Simulation summary

With r2SCAN, we obtain for an O atom (bonded to 3 In and 1 Ga; 3.95 Å from the defect) at interstitial H (charge -1; as H on metal; nearest metals Ga at 1.7 Å, In at 2.0 Å, Ga at 3.3 Å, In at 3.3 Å and In at 3.4 Å) in amorphous In-Ga mixed oxide with a molar In-to-Ga ratio of 1:1 (remark: not checked against measurements; a learned potential made the glass; usually not the lowest form at this charge; without the cell's charged background, about 0.2 eV higher per unit of positive charge; with the core hole its sign may differ) an initial-state oxygen 1s core-electron binding energy minus its mean value in the film without defects of -0.05 eV and an initial-state chemical shift of the O 1s XPS binding energy from the same atom's defect-free value of -0.21 eV.

With r2SCAN + transition-state theory with r2SCAN vibrations, we obtain for Os–vacancy pair on the Al sublattice in Os₂Al₃ in No. 139 (remark: this method missed its lab check on diffusion in compounds; its lowest form is Os vacancy plus 2 × Os on Al's site; uses lower magnetic states in which it wasn't relaxed) a log₁₀(Dd / cm² s⁻¹) of the defect itself at 300 °C, perpendicular to the c axis of -16.2.

With DD-PBE0 on HSE06 geometries, we obtain for interstitial P in zinc-blende InP in F-43m (charge 0, spin 1/2, about Cs symmetry, nucleus: P with 4 In at 2.53 to 2.56 Å, 4.93 Å from the atom with the most spin, mean of 2 alike) a net unpaired spin inside the atomic Voronoi polyhedron of 0.029 electrons.

Calculations on a free-standing (001) film of 12 cation layers cut from polar orthorhombic (Pca21) HfO2 (polar axis c, with 2 H2O taken up on each face and 1 × (H⁺ taken off on the positive face and H⁺ added on the negative face) per 26 Å² cell) with one-shot HSE06 on r2SCAN+rVV10 orbitals and geometries (remark: not checked against measurements; sensitive to the arrangement of H; the k-mesh can miss a band edge) yield an ionisation energy EI on the P+ side of 6.79 eV, an ionisation potential at the negatively polarised face of 5.48 eV, an electron affinity E_vac − EC on the side with positive bound polarization charge of 1.96 eV, an electron affinity (negative polarization face) of 0.65 eV and a calculated Eg (counting any surface states) of 4.8 eV.

With r2SCAN+rVV10, we obtain for a surface Si atom (bonded to 3 Si, and to O of the adsorbate; level with the adsorbate-free surface's top heavy atom) beside reacted hexafluoroacetylacetone (enol) (turned into C5H3F6O2 (with H from the slab, on Si)) on hydrogen-passivated Si(100)-2×1 surface with a single H on every dimer atom (coverage 0.85 per nm²) (remark: other products may be lower) a Si-Si bond length (min) of 2.36 angstrom, a longest Si–Si bond of 2.40 angstrom and a surface–adsorbate Si–O bond length of 1.68 angstrom.

Calculations on a Cu_Al center in Al₃Nb in No. 139 (the 2b Al site, D022 structure) with RPBE (remark: not checked against measurements) yield a relative formation energy of Cu (most stable site = 0) under extreme Al-rich conditions, at which a native defect forms at no energy cost of 1.18 eV, a relative formation energy of Cu (most stable site = 0) under extreme Nb-rich conditions, at which a native defect forms at no energy cost of 0.19 eV and an E_f − E_f,min for Cu sites at mid-range chemical potentials of 0.19 eV.

Calculations on the gas-phase reaction MoCl5 + Si(NH2)4 → Mo(NHSi(NH2)3)Cl4 + HCl (second reactant: a molecular model of an amino group; surface modeled: silicon nitride) with PW6B95-D3(BJ)//ωB97X-D3(BJ) (ωB97X-V for some structures) (remark: not checked against measurements; the new group bends back onto the metal, which a surface may not allow) yield an enthalpy change of the reaction at 298 K of -64.7 kJ/mol.

With r2SCAN+rVV10, we obtain for one H2 molecule on free-standing monolayer 1H-WSe2 with two Se vacancies, one in each face and as close as they can be (remark: r2SCAN+rVV10 missed its lab check on the few such cases measured; one such state, which may not be the lowest) an energy relative to the free gas (dissociated and chemisorbed) of -0.45 eV.

Calculations on a freestanding (0001)-oriented film of wurtzite AlN (P63mc, 3 cation layers thick) (bare, faces named by its polarization as cut) with r2SCAN+rVV10 (remark: not checked against measurements; the film left that phase as it relaxed, and what it became depends on the search; the k-mesh can miss a band edge) yield an ionisation energy EI on the P+ side of 5.86 eV, an ionisation potential at the negatively polarised face of 5.86 eV, an electron affinity E_vac − EC on the side with positive bound polarization charge of 1.37 eV, an electron affinity (negative polarization face) of 1.37 eV and a calculated Eg (counting any surface states) of 4.5 eV.

With ωB97M-V//ωB97X-D3(BJ), we obtain for the reaction TaF⁺(g) → Ta⁺(g) + F(g) (remark: not checked against measurements; includes a large, rough spin-orbit shift; an atom's spin-orbit lowering may be too small) an energy change on dissociation at 0 K of 5.88 eV.

With r2SCAN ΔSCF, we obtain for a C_Si center in beta-Si₃N₄ (charge -2, atom: N with 1 C at 1.51 Å and 2 Si at 1.71 to 1.72 Å, 1.5 Å from the defect) (remark: such values missed their lab check) a N 1s BE shift referenced to the same crystallographic site in the pristine host of -1.43 eV, a N 1s core-level binding energy shift relative to the average over N sites in the perfect crystal of -1.33 eV, an initial-state component of the nitrogen 1s XPS chemical shift, referenced to the same crystallographic site in the defect-free host of -1.16 eV and a screening contribution to the N 1s binding-energy shift with respect to the corresponding site in the pristine crystal of -0.27 eV.

Calculations on an In_Ta center in B1 TaC with PBEsol (remark: not checked against measurements) yield a principal value of the isotropic elastic dipole tensor, P (positive = expansive) of 8.7 eV.

With ωB97X-D3(BJ), we obtain for the protonolysis reaction Ga(C₂H₅)₃(g) + HCl(g) → Ga(C₂H₅)₂Cl(g) + C₂H₆(g) a length of the reacting Ga–C bond in the first reactant of 1.98 angstrom, a Ga-C Mayer BO (reacting bond, reactant 1) of 1.01, a q_Hirshfeld(Ga) in the first reactant of 0.50 e, a r(H-Cl) for the reacting bond of reactant 2 of 1.28 angstrom and a second-reactant Mayer bond order for the H–Cl bond that undergoes reaction of 0.99.

With transition-state theory on optB88-vdW//r2SCAN+rVV10, we obtain for bis(ethylcyclopentadienyl)ruthenium adsorbed on a full inhibitor layer of trimethoxy(propyl)silane (bound by Si(nPr)(OMe)3 → SiC6H15O3* + ½ H2; 1.9 per nm²) on bare Ru(0001) (1.57 nm² cell, gas at 10 Pa) (remark: not checked against measurements; with estimated vibrations) a log10 θeq of the intact molecule at 250 °C, neglecting reactions of -4.8.

Calculations on the gas-phase dissociative electron attachment e⁻ + Rh(NH3) → Rh⁻ + NH3 with CCSD(T)//ωB97X-D3(BJ) (remark: not checked against measurements; spin-contaminated; an atom's spin-orbit lowering may be too small) yield an Eth (thermochemical, 0 K) of -0.31 eV.

Calculations on α-PbO₂-type TiO₂ co-doped with 2 Al on Ti sites and 2 F on O sites in 8 formula units (lowest arrangement found, stress-free) with LDA (remark: the same calculation in r2SCAN+rVV10 missed its lab check; these methods wrongly put other TiO2 phases below rutile; the α-PbO2-type cell's phonons weren't tested) yield an E − E_rutile of 4.2 meV per formula unit.

With B2GP-PLYP-D3(BJ)//ωB97X-D3(BJ), we obtain for gaseous ZrH2 (name: zirconium dihydride) (remark: not checked against measurements; spin-contaminated) a vertical first electron affinity of 0.50 eV, an adiabatic electron affinity Eea of 0.58 eV and a vertical electron detachment energy of the anion of 0.62 eV.

With transition-state theory with Eckart tunneling on ωB97M-V//ωB97X-D3(BJ) (ωB97X-V for some structures), we obtain for the gas-phase reaction WCl5 + cyclo[CH2SiH2CH2SiH2] → W(CH2SiH2CH2SiH2Cl)Cl4 (second reactant: a molecular model of a carbosilane ring of two Si; surface modeled: a low-k organosilicate) (remark: not checked against measurements; strong spin-orbit coupling is left out) a log10 rate constant (cm3 molecule-1 s-1, 100 °C, high-P limit) of -25.0, a log10 rate constant (cm3 molecule-1 s-1, 200 °C, high-P limit) of -22.9, a log10 rate constant (cm3 molecule-1 s-1, 300 °C, high-P limit) of -21.4 and a log10 rate constant (cm3 molecule-1 s-1, 400 °C, high-P limit) of -20.4.

With PBE0-D3(BJ)//ωB97X-D3(BJ), we obtain for the gas-phase DEA reaction ReO₃Br + e⁻ → ReO₃⁻ + Br (remark: not checked against measurements) an Eth (thermochemical, 0 K) of 0.26 eV.

Calculations on the aqueous conversion of [SrF(OH)(H2O)6] (distorted dodecahedral, singlet) to [SrF(OH)(H2O)4] (trigonal prismatic, singlet) (balanced by liquid water) with PBE0-D3(BJ)/SMD//B3LYP-D4 with no outer waters (remark: not checked against measurements) yield a standard Gibbs energy change at 25 °C of 4.1 kJ/mol.

With transition-state theory on RPBE//r2SCAN+rVV10, we obtain for the reaction N2(g) → N2* (addition to dangling bonds; one N atom bonds to each site) at an atom of a step's edge and a top atom bonded to it (bare C and bare Si) on 4H-SiC(0001) with single-bilayer steps and hydrogen passivation everywhere but the reaction site (2.62 nm² cell) (remark: r2SCAN+rVV10 missed its lab check on barriers) a log₁₀ of the rate of crossing the barrier from the gas, per free site, in s⁻¹, at p = 1 Torr and T = 1100 °C of -3.4, a log₁₀ of the rate of crossing the barrier from the gas, per free site, in s⁻¹, at p = 1 Torr and T = 1350 °C of -2.5 and a log₁₀ of the rate of crossing the barrier from the gas, per free site, in s⁻¹, at p = 1 Torr and T = 1600 °C of -1.9.

With transition-state theory on r2SCAN+rVV10, we obtain for the reaction Ru(tmm)(CO)3 → Ru(tmm)(CO)2* + CO (Ru(tmm)(CO)3 = tricarbonyl(trimethylenemethane)ruthenium) at a full inhibitor layer of ethanol (bound by EtOH + OH* → C2H5O* + H2O; 4.7 per nm²) on a-Ta₂O₅ with an OH site density of 4.7 sites/nm² (1.27 nm² cell, gas at 10 Pa) (remark: not checked against measurements; a surface atom is drawn up, over an unknown barrier; from a constrained structure, not a true saddle; one patch of a glass that a learned potential made; the slab has a lower form; with estimated vibrations) a log10(A / s⁻¹) for the reaction from the adsorbed state at 250 °C of 12.8 and a log10 of the forward rate constant from the adsorbed state (s⁻¹) at 250 °C of -22.1.

With r2SCAN, we obtain for an O atom (bonded to 1 In and 3 Zn; 2.75 Å from the defect) at an O vacancy holding one H (charge -1; as H on metal; the missing O was bonded to 1 In and 3 Zn; nearest metals Zn at 1.8 Å, Zn at 2.2 Å, In at 2.3 Å, Zn at 2.5 Å and Zn at 3.1 Å) in amorphous In-Zn mixed oxide with a molar In-to-Zn ratio of 1:5 (remark: not checked against measurements; a learned potential made the glass; it may ionize in a larger cell; metals trap two of the electrons, and in HSE06 such forms are almost never as stable as charge +1; without the cell's charged background, about 0.2 eV higher per unit of positive charge; with the core hole its sign may differ) an initial-state oxygen 1s core-electron binding energy minus its mean value in the film without defects of 0.00 eV and an initial-state chemical shift of the O 1s XPS binding energy from the same atom's defect-free value of 0.10 eV.

With r2SCAN with a full core hole, we obtain for an O atom (neighbours Ga at 1.85 Å (which has 4 O), Zn at 1.94 Å (4 O), In at 2.15 Å (4 O); 2.47 Å from the defect) at an O vacancy (charge +2; the missing O was bonded to 1 In, 1 Ga and 1 Zn; nearest metals In at 2.3 Å, Zn at 2.4 Å, Ga at 2.8 Å, In at 3.1 Å and Ga at 3.4 Å) in low-density amorphous InGaZnO₄ (5.24 g/cm³) (remark: such values missed their lab check; a learned potential made the glass) an O K-edge onset energy relative to that of the same atom in the defect-free cell of -0.06 eV and an O K-edge absorption centroid shift relative to the same atom without the defect of -0.09 eV.

Calculations on the gas-phase DEA reaction ScCl₃(AsH₃) + e⁻ → ScCl₂(AsH₃)⁻ + Cl with r2SCAN-D4//ωB97X-D3(BJ) (remark: not checked against measurements; a ground state's spin is unsure) yield an Eth (thermochemical, 0 K) of 4.29 eV.

With scalar-relativistic r2SCAN, we obtain for the Rb–Sr pair (neutral atoms, isolated) (lowest electronic state found, spin-unrestricted) a twice the total spin projection (2S_z) at 0.7 Å of 1, a twice the total spin projection (2S_z) at 0.8 Å of 1, a twice the total spin projection (2S_z) at 0.9 Å of 1, a twice the total spin projection (2S_z) at 1 Å of 1, a twice the total spin projection (2S_z) at 1.1 Å of 1 and a twice the total spin projection (2S_z) at 1.2 Å of 3.

Calculations on an O atom (bonded to 2 In and 1 Ga; 2.73 Å from the defect) at interstitial H (charge -1; as H on metal; nearest metals Zn at 1.7 Å, In at 1.8 Å, Zn at 2.6 Å, Zn at 3.1 Å and Ga at 3.2 Å) in amorphous In-Ga-Zn oxide (In:Ga:Zn = 5:1:3) with r2SCAN (remark: not checked against measurements; a learned potential made the glass; usually not the lowest form at this charge; without the cell's charged background, about 0.2 eV higher per unit of positive charge; with the core hole its sign may differ) yield an initial-state oxygen 1s core-electron binding energy minus its mean value in the film without defects of -0.20 eV and an initial-state chemical shift of the O 1s XPS binding energy from the same atom's defect-free value of -0.17 eV.

Calculations on the gas-phase dissociative ionization e⁻ + MgEt(NH2) → Mg(NH2) + C2H5⁺ + 2 e⁻ with ωB97M-V//ωB97X-D3(BJ) (remark: not checked against measurements) yield an Eth (thermochemical, 0 K) of 10.51 eV.

Calculations on polar orthorhombic (Pca21) HfO2 with Nd on 18.8% of the cation sites and compensating vacancies on 4.69% of the O sites (stress-free, one quasi-random Hf26Nd6O61 cell, uniform polarization reversal through the tetragonal structure) with HSE06 on r2SCAN+rVV10 geometries (remark: not checked against measurements; the polar phase is strongly distorted; the tetragonal structure is distorted; the reversed state isn't stable) yield an Eb to reach the tetragonal phase of 31.8 meV per formula unit.

Calculations on CH₃C(CH₂)CH₂ adsorbed on the Al-terminated RuAl(100) surface with optB88-vdW//rev-vdW-DF2 (remark: the same calculation in rev-vdW-DF2 missed its lab check) yield a ΔEf [CH₄(g)/H₂(g) reference] of 2.33 eV.

With r2SCAN+rVV10//rev-vdW-DF2, we obtain for decomposition of adsorbed W(CH₃)₄ to adsorbed W(CH₃)₃ and adsorbed CH₃ on the W(110) surface (remark: the same calculation in rev-vdW-DF2 missed its lab check) a forward barrier Ea,fwd, referenced to the adsorbed reactant of 0.03 eV.

Calculations on an O atom (bonded to H and C; donating an H bond to F) of intact adsorbed HCOOH on F-terminated amorphous Al₂O₃ (7.2 F nm⁻²) (coverage 0.90 per nm²) with r2SCAN ΔSCF on r2SCAN+rVV10 geometries (remark: its lab check passed, but had no case like this; one small patch, and a learned potential made the glass; the surface is metastable, as it has a lower form; less sure, as electrons probably drifted into a level that the hole pulls down) yield an O 1s binding energy (referenced to the vacuum level of the adsorbate-free surface, calibrated to one measured line) of 541.40 eV, a binding energy offset of the oxygen 1s photoemission peak from the substrate's own peak of 3.68 eV and a final-state term of ΔEB(O 1s) relative to the substrate peak of 1.17 eV.